LAK predicts that the (010) surface of SnSiGe2 [Pmc21] (7.1 Å film, hydrogen-capped) has a CBM depth below vacuum of 3.5 eV.